Relaxed structures from a DFT study of N at the coincidence interface of Cu(111) with N-terminated wurtzite AlN(000-1)

They can include metastable forms and reference structures, such as a clean host or a free molecule. Learned potentials proposed many of the starting structures, and made any amorphous part.

A periodic cell (Al36Cu88N37), relaxed in r2SCAN with the first 31 atoms held:
161
Lattice="8.849 2.1896 0 -6.3207 6.5687 0 0 0 24.7168" pbc="T T T"
N 1.268 1.197 20.802
N 4.221 1.946 20.802
N 7.165 2.668 20.793
N -0.849 3.388 20.788
N 2.096 4.128 20.802
N 5.052 4.867 20.788
N -2.939 5.585 20.788
N -0.002 6.317 20.793
N 2.95 7.044 20.793
Al 0.83 2.898 21.421
Al 3.788 3.657 21.421
Al -4.21 4.382 21.43
Al 6.73 4.368 21.43
Al -1.256 5.09 21.43
Al 1.677 5.837 21.444
Al -3.354 7.285 21.421
Al -0.411 8.023 21.444
Al 2.526 8.738 21.444
Cu -1.247 3.169 23.728
Cu 5.062 5.321 23.728
Cu -2.551 5.35 23.728
Cu -0.003 0.985 23.821
Cu 6.315 3.136 23.768
Cu 0.018 5.347 23.768
Cu 2.548 5.335 23.821
Cu -5.069 5.356 23.768
Cu -1.281 7.52 23.821
Cu 1.264 7.533 23.75
Cu 2.514 0.971 23.884
Cu 3.793 3.137 23.884
Cu 1.278 3.162 23.884
Cu -3.809 4.596 1.116
Cu -1.276 4.609 1.112
Cu 6.319 4.598 1.115
Cu -0.019 2.417 1.167
Cu 2.518 2.412 1.207
Cu 5.062 2.403 1.179
Cu 7.575 2.404 1.159
Cu 1.254 4.619 1.181
Cu 3.791 4.606 1.167
Cu -5.08 6.783 1.18
Cu -2.538 6.781 1.168
Cu -0.003 6.793 1.16
Cu 2.512 6.796 1.158
Cu -1.289 1.668 3.207
Cu 1.237 1.67 3.225
Cu 3.775 1.667 3.219
Cu 6.304 1.665 3.221
Cu -2.547 3.859 3.178
Cu -0.027 3.861 3.204
Cu 2.509 3.87 3.224
Cu 5.041 3.867 3.206
Cu -3.808 6.043 3.212
Cu -1.28 6.039 3.204
Cu 1.245 6.056 3.225
Cu 3.777 6.059 3.207
Cu 2.508 8.239 3.223
Cu -0.033 0.933 5.281
Cu 2.493 0.929 5.274
Cu -1.291 3.125 5.266
Cu 1.239 3.127 5.27
Cu 3.766 3.117 5.265
Cu 6.291 3.119 5.265
Cu -5.082 5.31 5.285
Cu -2.558 5.298 5.272
Cu -0.029 5.304 5.271
Cu 2.507 5.317 5.273
Cu 5.034 5.313 5.263
Cu -1.299 7.486 5.258
Cu 1.239 7.501 5.282
Cu 5.025 2.349 7.305
Cu -0.011 2.394 7.322
Cu 2.492 2.375 7.334
Cu 7.551 2.375 7.333
Cu 1.226 4.577 7.325
Cu 3.75 4.552 7.309
Cu 6.317 4.572 7.311
Cu -5.108 6.751 7.342
Cu -2.589 6.758 7.312
Cu -0.048 6.761 7.303
Cu -3.837 4.552 7.351
Cu -1.306 4.58 7.352
Cu 2.491 6.749 7.352
Cu 5.079 3.756 9.264
Cu -1.194 1.598 9.368
Cu 1.248 1.61 9.431
Cu 3.751 1.681 9.423
Cu 6.312 1.654 9.398
Cu 2.394 3.815 9.409
Cu -2.528 3.863 9.439
Cu -0.071 3.856 9.417
Cu -3.84 6.028 9.384
Cu 1.142 6.047 9.373
Cu 3.675 5.959 9.418
Cu -1.345 6.091 9.373
Cu 2.506 8.143 9.444
N 5.002 5.091 10.61
Cu 0.022 0.757 11.439
Cu 2.62 0.804 11.424
Cu -2.177 2.375 11.441
Cu 1.027 3.025 11.43
Cu 3.887 3.538 11.39
Cu -4.051 4.636 11.444
Cu -1.14 4.875 11.416
Cu 2.039 5.306 11.424
Cu -1.241 7.626 11.426
Cu 1.154 7.551 11.53
N -0.411 7.99 13.214
N 2.953 0.732 13.325
N -2.099 2.191 13.341
N 8.822 2.202 13.259
N 0.859 2.921 13.348
N 3.808 3.652 13.323
N -4.199 4.415 13.348
N -1.249 5.093 13.317
N 1.711 5.853 13.264
Al 2.967 7.078 13.85
Al 1.264 1.213 13.888
Al 4.225 1.949 13.864
Al 7.137 2.674 13.85
Al -0.83 3.397 13.887
Al 2.127 4.137 13.887
Al 5.059 4.888 13.868
Al -2.923 5.605 13.881
Al 0.014 6.299 13.857
N 1.265 1.208 15.794
N 4.226 1.943 15.778
N 7.156 2.664 15.768
N -0.834 3.399 15.8
N 2.115 4.139 15.794
N 5.058 4.87 15.787
N -2.932 5.601 15.797
N 0.013 6.321 15.771
N 2.949 7.063 15.771
Al 8.843 2.187 16.378
Al 0.851 2.917 16.383
Al 3.803 3.648 16.376
Al -4.21 4.387 16.365
Al 6.742 4.373 16.368
Al -1.251 5.105 16.378
Al 1.696 5.843 16.379
Al -3.363 7.298 16.38
Al -0.416 8.017 16.38
N 0.848 2.912 18.294
N 3.795 3.644 18.29
N -4.212 4.38 18.28
N 6.741 4.37 18.282
N -1.255 5.102 18.287
N 1.691 5.836 18.287
N -3.366 7.297 18.292
N -0.419 8.019 18.287
N 2.527 8.755 18.287
Al 1.267 1.207 18.886
Al 4.22 1.943 18.888
Al 7.162 2.67 18.883
Al -0.843 3.395 18.874
Al 2.109 4.132 18.886
Al 5.058 4.867 18.873
Al -2.942 5.59 18.874
Al 0.005 6.318 18.885
Al 2.954 7.053 18.882

A periodic cell (Al36Cu88N37), relaxed in r2SCAN with the first 31 atoms held:
161
Lattice="8.849 2.1896 0 -6.3207 6.5687 0 0 0 24.7168" pbc="T T T"
N 1.268 1.197 20.802
N 4.221 1.946 20.802
N 7.165 2.668 20.793
N -0.849 3.388 20.788
N 2.096 4.128 20.802
N 5.052 4.867 20.788
N -2.939 5.585 20.788
N -0.002 6.317 20.793
N 2.95 7.044 20.793
Al 0.83 2.898 21.421
Al 3.788 3.657 21.421
Al -4.21 4.382 21.43
Al 6.73 4.368 21.43
Al -1.256 5.09 21.43
Al 1.677 5.837 21.444
Al -3.354 7.285 21.421
Al -0.411 8.023 21.444
Al 2.526 8.738 21.444
Cu -1.247 3.169 23.728
Cu 5.062 5.321 23.728
Cu -2.551 5.35 23.728
Cu -0.003 0.985 23.821
Cu 6.315 3.136 23.768
Cu 0.018 5.347 23.768
Cu 2.548 5.335 23.821
Cu -5.069 5.356 23.768
Cu -1.281 7.52 23.821
Cu 1.264 7.533 23.75
Cu 2.514 0.971 23.884
Cu 3.793 3.137 23.884
Cu 1.278 3.162 23.884
Cu -3.79 4.597 1.115
Cu -1.255 4.609 1.112
Cu 6.339 4.599 1.112
Cu 0.003 2.416 1.167
Cu 2.539 2.414 1.21
Cu 5.082 2.403 1.18
Cu 7.594 2.403 1.152
Cu 1.277 4.617 1.182
Cu 3.812 4.607 1.169
Cu -5.059 6.786 1.177
Cu -2.518 6.781 1.163
Cu 0.018 6.791 1.154
Cu 2.535 6.796 1.159
Cu -1.254 1.665 3.199
Cu 1.277 1.674 3.229
Cu 3.816 1.668 3.221
Cu 6.346 1.665 3.213
Cu -2.51 3.859 3.175
Cu 0.012 3.86 3.202
Cu 2.55 3.87 3.231
Cu 5.08 3.867 3.207
Cu -3.769 6.047 3.203
Cu -1.242 6.044 3.197
Cu 1.288 6.053 3.218
Cu 3.815 6.058 3.211
Cu 2.548 8.244 3.213
Cu -1.239 3.112 5.248
Cu 0.027 0.935 5.275
Cu 2.55 0.936 5.272
Cu 1.293 3.135 5.28
Cu 3.826 3.116 5.272
Cu 6.345 3.115 5.267
Cu -5.023 5.321 5.272
Cu -2.504 5.303 5.255
Cu 0.029 5.309 5.253
Cu 2.56 5.317 5.286
Cu 5.086 5.311 5.272
Cu -1.235 7.498 5.259
Cu 1.307 7.508 5.261
Cu 0.05 2.388 7.318
Cu 2.56 2.386 7.339
Cu 5.102 2.38 7.342
Cu 7.637 2.385 7.324
Cu -1.228 4.546 7.285
Cu 3.821 4.544 7.321
Cu -3.765 4.562 7.339
Cu 6.365 4.559 7.319
Cu -2.51 6.768 7.287
Cu 0.064 6.784 7.275
Cu 2.569 6.762 7.323
Cu 1.288 4.585 7.354
Cu -5.019 6.756 7.354
Cu -1.141 6.023 9.197
Cu -1.171 1.647 9.375
Cu 1.295 1.645 9.415
Cu 3.867 1.713 9.406
Cu 6.446 1.702 9.418
Cu -2.502 3.79 9.397
Cu 0.001 3.845 9.426
Cu 2.526 3.826 9.431
Cu 5.137 3.862 9.416
Cu -3.776 5.96 9.446
Cu 1.284 6.045 9.401
Cu 3.773 5.971 9.352
Cu 2.598 8.178 9.426
N -2.301 6.619 10.552
Cu 0.016 0.832 11.432
Cu -2.233 2.353 11.406
Cu 1.094 3.071 11.44
Cu 3.893 3.394 11.438
Cu -4.016 4.178 11.414
Cu -1.467 4.983 11.386
Cu 2.373 5.327 11.427
Cu 2.583 0.951 11.478
Cu 1.366 7.494 11.527
Cu -1.079 7.704 11.512
N 8.8 2.198 13.238
N 1.701 5.86 13.223
N 0.831 2.931 13.346
N 3.784 3.642 13.346
N 6.72 4.375 13.314
N -1.282 5.092 13.309
N 4.633 6.567 13.31
N -0.438 8.003 13.284
N 2.904 0.738 13.389
Al -0.002 6.288 13.841
Al 2.961 7.076 13.84
Al 1.224 1.22 13.905
Al 4.186 1.939 13.912
Al 7.124 2.679 13.856
Al -0.865 3.4 13.865
Al 2.099 4.145 13.886
Al 5.043 4.867 13.881
Al -2.962 5.597 13.872
N 1.235 1.212 15.808
N 4.207 1.94 15.81
N 7.144 2.665 15.771
N -0.856 3.397 15.788
N 2.097 4.141 15.792
N 5.043 4.863 15.795
N -2.957 5.593 15.792
N 0.001 6.315 15.761
N 2.938 7.062 15.76
Al 8.826 2.184 16.384
Al 0.828 2.921 16.383
Al 3.784 3.648 16.387
Al 6.729 4.371 16.374
Al -1.27 5.102 16.368
Al 1.682 5.843 16.377
Al 4.624 6.569 16.371
Al -3.389 7.292 16.379
Al -0.428 8.013 16.379
N 0.838 2.914 18.294
N 3.784 3.644 18.296
N 6.733 4.369 18.285
N -1.265 5.102 18.281
N 1.683 5.836 18.285
N 4.627 6.567 18.283
N -3.378 7.293 18.293
N -0.426 8.017 18.287
N 2.517 8.751 18.29
Al 1.257 1.207 18.885
Al 4.211 1.94 18.885
Al 7.154 2.668 18.885
Al -0.852 3.396 18.875
Al 2.099 4.132 18.888
Al 5.05 4.865 18.876
Al -2.95 5.588 18.874
Al -0.003 6.316 18.884
Al 2.945 7.051 18.886

A periodic cell (Al36Cu88N37), relaxed in r2SCAN with the first 31 atoms held:
161
Lattice="8.849 2.1896 0 -6.3207 6.5687 0 0 0 24.7168" pbc="T T T"
N 1.268 1.197 20.802
N 4.221 1.946 20.802
N 7.165 2.668 20.793
N -0.849 3.388 20.788
N 2.096 4.128 20.802
N 5.052 4.867 20.788
N -2.939 5.585 20.788
N -0.002 6.317 20.793
N 2.95 7.044 20.793
Al 0.83 2.898 21.421
Al 3.788 3.657 21.421
Al -4.21 4.382 21.43
Al 6.73 4.368 21.43
Al -1.256 5.09 21.43
Al 1.677 5.837 21.444
Al -3.354 7.285 21.421
Al -0.411 8.023 21.444
Al 2.526 8.738 21.444
Cu -1.247 3.169 23.728
Cu 5.062 5.321 23.728
Cu -2.551 5.35 23.728
Cu -0.003 0.985 23.821
Cu 6.315 3.136 23.768
Cu 0.018 5.347 23.768
Cu 2.548 5.335 23.821
Cu -5.069 5.356 23.768
Cu -1.281 7.52 23.821
Cu 1.264 7.533 23.75
Cu 2.514 0.971 23.884
Cu 3.793 3.137 23.884
Cu 1.278 3.162 23.884
Cu -3.795 4.598 1.116
Cu -1.262 4.612 1.115
Cu 6.333 4.599 1.117
Cu -0.005 2.418 1.165
Cu 2.534 2.414 1.209
Cu 5.077 2.405 1.183
Cu 7.59 2.404 1.157
Cu 1.271 4.618 1.183
Cu 3.807 4.607 1.172
Cu -5.068 6.784 1.177
Cu -2.524 6.784 1.165
Cu 0.014 6.794 1.157
Cu 2.53 6.795 1.16
Cu -1.265 1.669 3.204
Cu 1.263 1.673 3.218
Cu 3.806 1.673 3.227
Cu 6.335 1.671 3.221
Cu -2.522 3.863 3.18
Cu -0.003 3.862 3.204
Cu 2.539 3.871 3.231
Cu 5.071 3.869 3.219
Cu -3.782 6.049 3.201
Cu -1.25 6.051 3.2
Cu 1.277 6.056 3.22
Cu 3.806 6.058 3.215
Cu 2.538 8.241 3.223
Cu 0.008 0.937 5.272
Cu 2.529 0.937 5.263
Cu -1.262 3.118 5.264
Cu 1.275 3.13 5.263
Cu 3.81 3.126 5.284
Cu 6.334 3.122 5.284
Cu -5.036 5.318 5.282
Cu -2.519 5.315 5.252
Cu 0.014 5.309 5.258
Cu 2.549 5.318 5.284
Cu 5.075 5.317 5.287
Cu -1.25 7.507 5.269
Cu 1.288 7.504 5.273
Cu 0.028 2.392 7.308
Cu 2.538 2.389 7.325
Cu 7.621 2.38 7.333
Cu -3.774 4.571 7.343
Cu -1.26 4.572 7.3
Cu 1.281 4.571 7.328
Cu 3.82 4.556 7.347
Cu -5.047 6.765 7.341
Cu -2.541 6.783 7.294
Cu 0.03 6.769 7.285
Cu 2.558 6.756 7.344
Cu 5.082 2.389 7.357
Cu 6.344 4.567 7.357
Cu -1.304 6.085 9.255
Cu -1.195 1.632 9.374
Cu 1.302 1.637 9.418
Cu 3.801 1.722 9.411
Cu 6.411 1.673 9.382
Cu -0.031 3.808 9.377
Cu 2.518 3.838 9.419
Cu -2.51 3.865 9.425
Cu -3.774 6.008 9.407
Cu 1.298 5.992 9.387
Cu 3.807 5.973 9.397
Cu 2.606 8.179 9.441
Cu 5.142 3.847 9.481
N -0.06 6.578 10.627
Cu 2.66 0.847 11.418
Cu 0.038 0.857 11.415
Cu -2.135 2.502 11.412
Cu 1.097 3.107 11.417
Cu 3.761 3.339 11.445
Cu -3.91 4.456 11.403
Cu -1.158 4.989 11.381
Cu 5.158 1.357 11.466
Cu 2.454 5.385 11.454
Cu 1.334 7.536 11.647
N 8.782 2.178 13.2
N 0.84 2.918 13.326
N 3.782 3.645 13.346
N -4.206 4.388 13.299
N 6.73 4.386 13.307
N -1.257 5.093 13.315
N 1.71 5.857 13.262
N -3.394 7.292 13.326
N -0.451 8.014 13.321
Al 1.236 1.204 13.862
Al 4.185 1.94 13.912
Al 7.112 2.69 13.859
Al -0.85 3.399 13.871
Al 2.096 4.142 13.889
Al 5.048 4.872 13.859
Al -2.936 5.593 13.86
Al 0.003 6.302 13.859
Al 2.971 7.068 13.853
N 1.244 1.202 15.774
N 4.199 1.94 15.81
N 7.152 2.67 15.772
N -0.848 3.396 15.79
N 2.098 4.137 15.795
N 5.046 4.865 15.783
N -2.948 5.594 15.783
N 0.005 6.318 15.775
N 2.947 7.065 15.766
Al 8.832 2.186 16.383
Al 0.835 2.912 16.377
Al 3.786 3.65 16.384
Al -4.216 4.381 16.368
Al 6.731 4.375 16.371
Al -1.263 5.102 16.37
Al 1.687 5.843 16.377
Al -3.387 7.287 16.38
Al -0.428 8.018 16.374
N 0.841 2.909 18.29
N 3.787 3.645 18.294
N 6.734 4.37 18.283
N -1.263 5.101 18.283
N 1.686 5.836 18.286
N 4.631 6.568 18.28
N -3.378 7.292 18.292
N -0.425 8.019 18.285
N 2.521 8.753 18.288
Al 1.259 1.206 18.89
Al 4.212 1.94 18.883
Al 7.156 2.669 18.883
Al -0.849 3.395 18.874
Al 2.1 4.131 18.886
Al 5.051 4.865 18.876
Al -2.947 5.588 18.875
Al -0.001 6.318 18.882
Al 2.948 7.051 18.884

A periodic cell (Al36Cu88N37), relaxed in r2SCAN with the first 31 atoms held:
161
Lattice="8.849 2.1896 0 -6.3207 6.5687 0 0 0 24.7168" pbc="T T T"
N 1.268 1.197 20.802
N 4.221 1.946 20.802
N 7.165 2.668 20.793
N -0.849 3.388 20.788
N 2.096 4.128 20.802
N 5.052 4.867 20.788
N -2.939 5.585 20.788
N -0.002 6.317 20.793
N 2.95 7.044 20.793
Al 0.83 2.898 21.421
Al 3.788 3.657 21.421
Al -4.21 4.382 21.43
Al 6.73 4.368 21.43
Al -1.256 5.09 21.43
Al 1.677 5.837 21.444
Al -3.354 7.285 21.421
Al -0.411 8.023 21.444
Al 2.526 8.738 21.444
Cu -1.247 3.169 23.728
Cu 5.062 5.321 23.728
Cu -2.551 5.35 23.728
Cu -0.003 0.985 23.821
Cu 6.315 3.136 23.768
Cu 0.018 5.347 23.768
Cu 2.548 5.335 23.821
Cu -5.069 5.356 23.768
Cu -1.281 7.52 23.821
Cu 1.264 7.533 23.75
Cu 2.514 0.971 23.884
Cu 3.793 3.137 23.884
Cu 1.278 3.162 23.884
Cu -3.791 4.618 1.117
Cu -1.256 4.631 1.115
Cu 6.338 4.619 1.113
Cu 0 2.437 1.166
Cu 2.537 2.432 1.209
Cu 5.079 2.422 1.178
Cu 7.593 2.423 1.159
Cu 1.275 4.639 1.178
Cu 3.81 4.627 1.165
Cu -5.063 6.803 1.186
Cu -2.523 6.801 1.171
Cu 0.013 6.813 1.157
Cu 2.53 6.817 1.161
Cu -1.254 1.71 3.202
Cu 1.274 1.71 3.227
Cu 3.812 1.705 3.224
Cu 6.337 1.705 3.219
Cu -2.51 3.903 3.178
Cu 0.012 3.901 3.204
Cu 2.544 3.912 3.225
Cu 5.079 3.905 3.2
Cu -3.776 6.081 3.219
Cu -1.248 6.079 3.211
Cu 1.276 6.094 3.22
Cu 3.81 6.098 3.206
Cu 2.54 8.276 3.232
Cu 0.025 0.994 5.278
Cu 2.547 0.989 5.277
Cu -1.235 3.183 5.257
Cu 1.296 3.185 5.276
Cu 3.82 3.178 5.26
Cu 6.348 3.177 5.26
Cu -5.037 5.367 5.293
Cu -2.512 5.358 5.288
Cu 0.02 5.364 5.276
Cu 2.546 5.383 5.27
Cu 5.086 5.37 5.252
Cu -1.247 7.547 5.271
Cu 1.278 7.558 5.281
Cu 5.098 2.445 7.299
Cu 0.063 2.466 7.322
Cu 2.574 2.453 7.34
Cu 7.637 2.458 7.324
Cu -1.24 4.643 7.343
Cu 3.798 4.647 7.284
Cu 1.282 4.654 7.338
Cu 6.381 4.653 7.297
Cu -5.021 6.823 7.346
Cu -2.515 6.835 7.336
Cu 0.022 6.836 7.338
Cu 2.535 6.835 7.347
Cu -3.777 4.614 7.355
Cu 5.078 4.007 9.247
Cu 1.352 1.691 9.424
Cu 3.857 1.743 9.432
Cu 6.46 1.733 9.395
Cu -1.116 1.752 9.361
Cu -0.004 3.944 9.429
Cu 2.485 3.927 9.401
Cu -3.744 6.05 9.411
Cu -1.255 6.116 9.377
Cu 1.243 6.12 9.439
Cu 3.761 6.072 9.39
Cu 2.613 8.258 9.431
Cu -2.495 3.904 9.457
N 5.347 2.732 10.611
Cu 2.697 0.801 11.425
Cu 0.069 0.906 11.432
Cu 1.133 3.118 11.423
Cu 6.404 4.246 11.393
Cu -3.957 4.495 11.404
Cu -1.332 4.846 11.412
Cu 2.343 5.353 11.443
Cu 3.761 3.358 11.458
Cu -1.017 7.521 11.466
Cu 1.47 7.559 11.566
N 2.474 8.742 13.213
N 0.828 2.895 13.321
N 6.711 4.348 13.294
N -1.265 5.07 13.309
N 1.708 5.837 13.256
N 4.639 6.558 13.303
N -3.395 7.273 13.333
N -0.442 7.956 13.314
N 3.767 3.622 13.365
Al 2.966 7.055 13.85
Al 1.24 1.188 13.874
Al 4.197 1.909 13.899
Al 7.114 2.646 13.854
Al -0.866 3.361 13.852
Al 2.087 4.118 13.894
Al 5.035 4.855 13.869
Al -2.945 5.576 13.868
Al 0.007 6.268 13.863
N 1.244 1.19 15.782
N 4.203 1.923 15.804
N 7.147 2.649 15.769
N -0.857 3.375 15.777
N 2.091 4.121 15.798
N 5.041 4.849 15.787
N -2.951 5.578 15.787
N 0.003 6.291 15.779
N 2.942 7.048 15.765
Al 0.826 2.898 16.377
Al 3.782 3.631 16.38
Al 6.726 4.354 16.37
Al -1.267 5.08 16.371
Al 1.685 5.826 16.383
Al 4.628 6.556 16.37
Al -3.385 7.275 16.381
Al -0.429 7.995 16.373
Al 2.509 8.74 16.381
N 0.836 2.901 18.29
N 3.784 3.635 18.293
N 6.732 4.359 18.281
N -1.265 5.09 18.283
N 1.685 5.827 18.289
N 4.629 6.559 18.281
N -3.378 7.284 18.292
N -0.426 8.008 18.285
N 2.519 8.743 18.287
Al 1.258 1.198 18.888
Al 4.212 1.932 18.884
Al 7.154 2.659 18.883
Al -0.852 3.385 18.876
Al 2.099 4.122 18.886
Al 5.049 4.856 18.875
Al -2.949 5.579 18.875
Al -0.003 6.308 18.882
Al 2.947 7.043 18.885

A periodic cell (Al36Cu88N37), relaxed in r2SCAN with the first 31 atoms held:
161
Lattice="8.849 2.1896 0 -6.3207 6.5687 0 0 0 24.7168" pbc="T T T"
N 1.268 1.197 20.802
N 4.221 1.946 20.802
N 7.165 2.668 20.793
N -0.849 3.388 20.788
N 2.096 4.128 20.802
N 5.052 4.867 20.788
N -2.939 5.585 20.788
N -0.002 6.317 20.793
N 2.95 7.044 20.793
Al 0.83 2.898 21.421
Al 3.788 3.657 21.421
Al -4.21 4.382 21.43
Al 6.73 4.368 21.43
Al -1.256 5.09 21.43
Al 1.677 5.837 21.444
Al -3.354 7.285 21.421
Al -0.411 8.023 21.444
Al 2.526 8.738 21.444
Cu -1.247 3.169 23.728
Cu 5.062 5.321 23.728
Cu -2.551 5.35 23.728
Cu -0.003 0.985 23.821
Cu 6.315 3.136 23.768
Cu 0.018 5.347 23.768
Cu 2.548 5.335 23.821
Cu -5.069 5.356 23.768
Cu -1.281 7.52 23.821
Cu 1.264 7.533 23.75
Cu 2.514 0.971 23.884
Cu 3.793 3.137 23.884
Cu 1.278 3.162 23.884
Cu -3.817 4.609 1.115
Cu -1.283 4.622 1.113
Cu 6.311 4.61 1.117
Cu -0.027 2.429 1.165
Cu 2.512 2.422 1.21
Cu 5.055 2.415 1.187
Cu 7.566 2.415 1.16
Cu 1.25 4.629 1.179
Cu 3.787 4.615 1.171
Cu -5.09 6.795 1.177
Cu -2.544 6.794 1.166
Cu -0.008 6.806 1.16
Cu 2.508 6.806 1.157
Cu -1.306 1.692 3.205
Cu 1.221 1.69 3.225
Cu 3.763 1.69 3.229
Cu 6.293 1.691 3.232
Cu -2.564 3.886 3.177
Cu -0.042 3.888 3.2
Cu 2.498 3.889 3.225
Cu 5.031 3.888 3.22
Cu -3.824 6.071 3.205
Cu -1.294 6.07 3.203
Cu 1.235 6.076 3.219
Cu 3.768 6.079 3.212
Cu 2.493 8.257 3.219
Cu -0.058 0.955 5.271
Cu 2.47 0.97 5.276
Cu -1.317 3.16 5.252
Cu 1.215 3.161 5.26
Cu 3.747 3.153 5.277
Cu 6.275 3.155 5.294
Cu -5.1 5.344 5.276
Cu -2.582 5.348 5.258
Cu 2.493 5.346 5.272
Cu 5.021 5.345 5.287
Cu -0.048 5.351 5.261
Cu -1.318 7.536 5.278
Cu 1.221 7.528 5.282
Cu -0.052 2.402 7.285
Cu 2.459 2.438 7.34
Cu 5 2.435 7.346
Cu 7.532 2.403 7.346
Cu -3.85 4.608 7.343
Cu -1.347 4.636 7.301
Cu 1.204 4.629 7.301
Cu 3.736 4.599 7.335
Cu -5.122 6.788 7.337
Cu -2.619 6.826 7.323
Cu -0.077 6.822 7.326
Cu 2.468 6.795 7.338
Cu 6.293 4.616 7.355
Cu -0.136 3.826 9.253
Cu 1.229 1.621 9.399
Cu -1.267 1.653 9.391
Cu 3.732 1.76 9.425
Cu 6.26 1.758 9.43
Cu 2.435 3.902 9.433
Cu 5.035 3.927 9.411
Cu -3.866 6.026 9.428
Cu 3.73 6.046 9.377
Cu -1.411 6.16 9.363
Cu 1.137 6.16 9.395
Cu 2.475 8.206 9.438
Cu -2.581 3.89 9.458
N 0.834 4.699 10.617
Cu 0.075 0.785 11.443
Cu 2.611 0.855 11.422
Cu 3.836 3.376 11.425
Cu -3.978 4.431 11.411
Cu 6.492 4.522 11.405
Cu -1.002 4.862 11.395
Cu -1.268 7.612 11.434
Cu 1.095 3.01 11.457
Cu 2.396 5.559 11.462
Cu 1.118 7.695 11.565
N -0.391 7.972 13.211
N 8.829 2.193 13.258
N 3.815 3.624 13.333
N -4.191 4.38 13.31
N 6.738 4.37 13.303
N -1.233 5.08 13.295
N 1.747 5.84 13.313
N -3.353 7.28 13.321
N 0.869 2.894 13.365
Al 7.144 2.673 13.85
Al 1.279 1.191 13.894
Al 4.24 1.922 13.874
Al -0.833 3.375 13.869
Al 2.136 4.123 13.899
Al 5.06 4.863 13.868
Al -2.911 5.58 13.853
Al 0.04 6.28 13.854
Al 2.985 7.073 13.862
N 1.276 1.194 15.798
N 4.237 1.926 15.782
N 7.164 2.657 15.765
N -0.831 3.384 15.787
N 2.122 4.122 15.803
N 5.062 4.857 15.787
N -2.926 5.582 15.777
N 0.021 6.308 15.769
N 2.968 7.059 15.779
Al 0.854 2.903 16.38
Al 3.81 3.633 16.38
Al -4.198 4.375 16.371
Al 6.746 4.363 16.37
Al -1.245 5.091 16.369
Al 1.708 5.833 16.373
Al -3.354 7.279 16.377
Al -0.406 8.005 16.381
Al 2.53 8.748 16.383
N 0.85 2.905 18.293
N 3.8 3.636 18.292
N -4.206 4.373 18.283
N 6.745 4.364 18.281
N -1.251 5.095 18.281
N 1.696 5.83 18.285
N -3.361 7.287 18.29
N -0.413 8.013 18.287
N 2.53 8.749 18.289
Al 1.271 1.201 18.886
Al 4.224 1.935 18.888
Al 7.166 2.665 18.886
Al -0.84 3.39 18.875
Al 2.111 4.126 18.884
Al 5.061 4.859 18.875
Al -2.936 5.583 18.876
Al 0.01 6.311 18.883
Al 2.957 7.047 18.882
